Simulation summary

Ta3VC2 [P3m1] by PET-OMat-S (machine-learned potential) → lowest ω_opt(Γ) (< 0 if imaginary) 55.58 cm^-1
AlBNAs [R3m] by rev-vdW-DF2 (remark: without LO-TO splitting) → highest Γ-point phonon frequency 843 cm^-1
FeAg3 [Pm-3m] by PBE (remark: not the ground state) → DOS near E_F (about ±0.4 eV) 1.153 states/eV per atom, degree of spin polarisation around E_F -76.57 %, highest spin moment of any atom 2.909 μB
Ba4SeO3 [Pm-3m] by PBEsol → ΔH_f -2.16 eV per atom
TaNb2N3 [P-62m] by r2SCAN → atomic volume 10.8 Å³ per atom
LaPS4 [I-4] by PBEsol (remark: doubtful: the cell is unstable against strain in DFT) → C11 65.07 GPa, C12 96.81 GPa, C13 32.15 GPa, C33 49.46 GPa, C44 21.06 GPa
A15 V3Au by PBE (remark: doubtful: it includes the strain energy of another functional's geometry) → ΔH_f -0.08 eV per atom
4H-ZnS [P63mc] by HSE06@PBE → calculated direct band gap 3.450 eV [measured: band gap 3.85 eV (4H)]
alpha-calcium metal, ε_biax = +2% in the (111) plane, all other strains zero by PBE → ρ_0λ along c 13.41 10⁻¹⁶ Ω m², E_strained − E_unstrained 5.051 meV/atom, mean in-plane stress (negative in compression) 1.020 GPa
SbBN2 [P-4m2], constrained to the AlBN2 lattice by WC → calculated bandgap energy 0.00 eV
B2NP [P3m1], +0.75% biaxial strain in the (0001) plane by LDA → calculated bandgap energy 0.40 eV
K2Te [Fm-3m] by PBEsol → bulk elastic modulus 15 GPa